Calculated properties

crystal	symmetry	case	method	remark	result
BaIn$_2$Ir	Cmcm, no. 63	relaxed using the r2SCAN functional, a the shortest axis and b the longest	LAK	-	ρ₀λ product along a (constant mean free path approximation) 16.8 ×10⁻¹⁶ Ω m²; ρλ along the b axis at constant λ 38.6 ×10⁻¹⁶ Ω m²; ρλ along the c axis at constant λ 18.6 ×10⁻¹⁶ Ω m²; ρ$_{0λ}$ from the directionally averaged conductivity in the constant-mean-free-path approximation 21.5 ×10⁻¹⁶ Ω m²
reaction Ni(CO)4* → Ni(CO)3* + CO* on Al/Ni-terminated NiAl(110) precovered with 2.1 C2H5 per nm²	-	supercell area of 0.94 nm²	r2SCAN+rVV10//rev-vdW-DF2	the same calculation in rev-vdW-DF2 missed its lab check on clean surfaces' barriers; no saddle was found on the path; it binds differently on the clean surface	difference in the proposed energy profile's maximum, precovered minus clean surface, with the gas phase as energy zero -1.64 eV
layered perovskite Sr$_3$Ti$_2$O$_7$ (Ruddlesden-Popper) with 1 K in place of Sr and 1 Ta in place of Ti for every 2 formula units	-	lowest arrangement found, stress-free, space group Amm2	r2SCAN+rVV10	not checked against measurements	Sr effective coordination number 10.0; max. Sr displacement from ideal site 0.08 Å; average bond length at the Ti sites 1.949 Å; minimum first-shell bond length R$_{min}$ of Ti 1.843 Å; Ti effective coordination number 5.8; max. Ti displacement from ideal site 0.11 Å
the aqueous cleavage of the Si-N bond of Si(NH2)2F-NHSiH3 (a cluster model of silicon nitride) by HF with HCl	-	3 further explicit waters, etchant at 1 mol/L, its parts already together, associative path	PBE0-D3(BJ)/SMD//B3LYP-D4	this method missed its lab check	G$_{rel}$ of the reactant complex (RC) at 25 °C, with the infinitely separated reactants set to zero -19.2 kJ/mol; Gibbs free energy difference ΔG at 25 °C of transition state 1 (Si-F formation accompanied by H transfer) with respect to the sum of the isolated reactants -7.9 kJ/mol; Gibbs free energy at 25 °C of adduct intermediate Int1 referenced to the infinitely separated reactants -62.5 kJ/mol; Gibbs free energy of the second transition state (H transfer) relative to the separated reactants at 25 °C -46.7 kJ/mol; G(INT2, adduct) − G(separated reactants) at 25 °C -65.4 kJ/mol; G(TS3, Si-O forming) − G(separated reactants) at 25 °C -44.8 kJ/mol